{"formula": "free-standing (101) slab of tetragonal (P42/nmc) ZrO2 with 6 cation layers", "case": "indexed on a 3.6 × 3.6 × 5.2 Å cell, with 2 H2O taken up on each face, doped with 1 Sr for Zr and 1 O vacancy per 45 Å² cell, dopants in the second cation layer", "xc": "LDA on r2SCAN+rVV10 geometries", "remark": "not checked against measurements; includes a lasting rearrangement of the host", "dissolution energy of rocksalt SrO with displaced host cations forming monoclinic ZrO2 [eV per Sr]": -0.560}